Computed values

| Formula | Case | Functional | Remark | Initial-state In 1s core-level binding energy shift relative to the In average in the defect-free film [eV] | Initial-state contribution to the In 1s binding energy shift, referenced to the same atom with no defect present [eV] |
|---|---|---|---|---|---|
| a-InGaO (In:Ga = 2:1) | In atom (bonded to 5 O; to 6 O without the defect; 3.92 Å from the defect) at an O vacancy (charge 0; the missing O was bonded to 2 In and 2 Ga; nearest metals In at 1.8 Å, Ga at 1.8 Å, In at 2.1 Å, Ga at 2.3 Å and Ga at 3.7 Å) | DFT-r2SCAN | not checked against measurements; a learned potential made the glass; with the core hole its sign may differ | 0.49 | -0.06 |
| amorphous In-Zn oxide (In:Zn = 2:1) | In atom (with a share of the trapped electrons; neighbours O at 2.14, 2.23 and 2.45 Å; H at 1.97 Å; nearest metal In at 3.24 Å; 1.52 Å from the defect) at an O vacancy with one H 3.1 Å away (charge -1; as H on metal; the missing O was bonded to 3 In; the metals nearest to the vacant site are In at 1.5 Å, In at 2.1 Å, In at 2.4 Å, Zn at 2.4 Å and In at 3.6 Å) | DFT-r2SCAN | not checked against measurements; a learned potential made the glass; it may ionize in a larger cell; metals trap two of the electrons, and in HSE06 such forms are almost never as stable as charge +1; includes a lasting rearrangement of the glass; without the cell's charged background, about 0.2 eV higher per unit of positive charge; with the core hole its sign may differ | 0.50 | 0.25 |
| amorphous In-Zn oxide (In:Zn = 5:1) | In atom (bonded to 5 O and 1 H; to 5 O without the defect; 2.04 Å from the defect) at interstitial H (charge -1; as H on metal; nearest metals In at 1.9 Å, In at 2.0 Å, In at 2.8 Å, Zn at 3.0 Å and In at 3.2 Å) | DFT-r2SCAN | not checked against measurements; a learned potential made the glass; usually not the lowest form at this charge; includes a lasting rearrangement of the glass; without the cell's charged background, about 0.2 eV higher per unit of positive charge; with the core hole its sign may differ | -0.23 | -0.21 |
| a-InGaO (In:Ga = 1:5) | In atom (bonded to 6 O; 3.34 Å from the defect) at interstitial H (charge -1; as H on metal; nearest metals Ga at 1.6 Å, In at 2.0 Å, In at 3.3 Å, Ga at 3.4 Å and Ga at 3.5 Å) | DFT-r2SCAN | not checked against measurements; a learned potential made the glass; usually not the lowest form at this charge; without the cell's charged background, about 0.2 eV higher per unit of positive charge; with the core hole its sign may differ | -0.22 | -0.10 |
| amorphous oxide with a metal composition of In:Ga:Zn = 3:2:1 | In atom (with a share of the trapped electrons; neighbours O at 2.18, 2.21, 2.23 and 2.32 Å; nearest metal In at 3.19 Å; 1.69 Å from the defect) at an O vacancy (charge 0; the missing O was bonded to 3 In; nearest metals In at 1.7 Å, In at 2.0 Å, In at 2.3 Å, Ga at 3.0 Å and Ga at 3.5 Å) | DFT-r2SCAN | not checked against measurements; a learned potential made the glass; with the core hole its sign may differ | 0.30 | 0.33 |
| amorphous oxide with a metal composition of In:Ga:Zn = 2:1:1 | In atom (bonded to 5 O; 2.85 Å from the defect) at interstitial H (charge +1; as a hydroxyl; nearest metals Ga at 2.3 Å, In at 2.6 Å, In at 2.8 Å, Ga at 3.1 Å and In at 3.2 Å) | DFT-r2SCAN | not checked against measurements; a learned potential made the glass; includes a lasting rearrangement of the glass; without the cell's charged background, about 0.2 eV higher per unit of positive charge; with the core hole its sign may differ | -0.17 | 0.04 |
| a-InGaO (In:Ga = 3:1) | In atom (bonded to 6 O; 2.81 Å from the defect) at interstitial H (charge -1; as a hydroxyl; nearest metals In at 2.4 Å, Ga at 2.6 Å, In at 2.6 Å, In at 2.7 Å and In at 2.8 Å) | DFT-r2SCAN | not checked against measurements; a learned potential made the glass; it may ionize in a larger cell; metals trap two of the electrons, and in HSE06 such forms are almost never as stable as charge +1; without the cell's charged background, about 0.2 eV higher per unit of positive charge; with the core hole its sign may differ | -0.41 | -0.06 |
| amorphous oxide with a metal composition of In:Ga:Zn = 5:1:3 | In atom (bonded to 5 O; 2.93 Å from the defect) at interstitial H (charge +1; as a hydroxyl; nearest metals In at 2.6 Å, In at 2.6 Å, In at 2.7 Å, In at 2.7 Å and In at 2.8 Å) | DFT-r2SCAN | not checked against measurements; a learned potential made the glass; without the cell's charged background, about 0.2 eV higher per unit of positive charge; with the core hole its sign may differ | -0.14 | 0.02 |
| amorphous In-Zn oxide (In:Zn = 1:2) | In atom (bonded to 6 O; 3.92 Å from the defect) at an O vacancy (charge +2; the missing O was bonded to 2 In and 1 Zn; nearest metals In at 2.1 Å, Zn at 2.2 Å, In at 2.3 Å, Zn at 2.6 Å and Zn at 3.2 Å) | DFT-r2SCAN | not checked against measurements; a learned potential made the glass; without the cell's charged background, about 0.2 eV higher per unit of positive charge; with the core hole its sign may differ | -0.17 | 0.02 |
| a-InZnO (In:Zn = 1:1) | In atom (bonded to 6 O; 3.77 Å from the defect) at an O vacancy (charge +2; the missing O was bonded to 2 In and 2 Zn; nearest metals In at 2.1 Å, In at 2.2 Å, Zn at 2.4 Å, Zn at 2.7 Å and Zn at 3.3 Å) | DFT-r2SCAN | not checked against measurements; a learned potential made the glass; without the cell's charged background, about 0.2 eV higher per unit of positive charge; with the core hole its sign may differ | -0.25 | 0.17 |
| a-InGaO (In:Ga = 1:1) | In atom (with a share of the trapped electrons; neighbours O at 2.03, 2.11 and 2.27 Å; nearest metal In at 2.73 Å; 4.74 Å from the defect) at interstitial H (charge -1; as a hydroxyl; nearest metals Ga at 2.4 Å, Ga at 2.6 Å, Ga at 2.6 Å, In at 2.7 Å and In at 3.4 Å) | DFT-r2SCAN | not checked against measurements; a learned potential made the glass; metals trap two of the electrons, and in HSE06 such forms are almost never as stable as charge +1; without the cell's charged background, about 0.2 eV higher per unit of positive charge; with the core hole its sign may differ | 0.07 | 0.00 |
| amorphous In-Ga-Zn oxide (In:Ga:Zn = 1:1:2) | In atom (bonded to 5 O; 3.76 Å from the defect) at an O vacancy (charge +2; the missing O was bonded to 1 In, 1 Ga and 1 Zn; nearest metals In at 2.2 Å, Ga at 2.3 Å, Zn at 2.4 Å, Zn at 3.2 Å and Zn at 3.3 Å) | DFT-r2SCAN | not checked against measurements; a learned potential made the glass; without the cell's charged background, about 0.2 eV higher per unit of positive charge; with the core hole its sign may differ | 0.22 | 0.12 |